First-principles data

Compound  System  Theory  Result
wurtzite-structure AlN with 16.7% of its cation sites occupied by Gd  (0001) film at +3% biaxial strain, one quasi-random Al40Gd8N48 cell, uniform polarization reversal through the layered hexagonal structure  r²SCAN+rVV10  spontaneous polarization (half the charge switched along c) 106.6 μC/cm²; mean travel of the anions relative to the cations 1.038 Å; effective charge of an anion over its travel -3.06 e
wurtzite-structure GaN with 50% of its cation sites occupied by Sc  (0001) film at +3% biaxial strain, one quasi-random Ga24Sc24N48 cell, uniform polarization reversal through the layered hexagonal structure  LDA  spontaneous polarization (half the charge switched along c) 66.1 μC/cm²
wurtzite-structure GaN with 8.33% of its cation sites occupied by Sc  (0001) film at 0% biaxial strain, one quasi-random Ga44Sc4N48 cell, uniform polarization reversal through the layered hexagonal structure  LDA  spontaneous polarization (half the charge switched along c) 132.8 μC/cm²
wurtzite-structure Ga<sub>0.75</sub>Sc<sub>0.25</sub>N with 4.17% of its cation sites occupied by Gd  stress-free, one quasi-random Ga34Sc12Gd2N48 cell, uniform polarization reversal through the layered hexagonal structure  LDA  spontaneous polarization (half the charge switched along c) 119.6 μC/cm²
B4-type AlN with 16.7% of its cation sites occupied by Sc, columnar dopant ordering along the c axis  stress-free, Al40Sc8N48 cell, uniform polarization reversal through the layered hexagonal structure  LDA  spontaneous polarization (half the charge switched along c) 123.0 μC/cm²
wurtzite GaN  (0001) film at -3% biaxial strain, uniform polarization reversal through the layered hexagonal structure  PBEsol  spontaneous polarization (half the charge switched along c) 146.5 μC/cm²
wurtzite Al0.75Sc0.25N with Ga on 8.33% of the cation sites  (0001) film at 0% biaxial strain, one quasi-random Al32Sc12Ga4N48 cell, uniform polarization reversal through the layered hexagonal structure  PBEsol  spontaneous polarization (half the charge switched along c) 117.1 μC/cm²
w-Al<sub>0.67</sub>Sc<sub>0.33</sub>N with Zn at 12.5% of the metal sites and charge-balancing vacancies at 4.17% of the N sites  stress-free, one quasi-random Al26Sc16Zn6N46 cell, uniform polarization reversal through the layered hexagonal structure  r²SCAN  spontaneous polarization (half the charge switched along c) 88.2 μC/cm²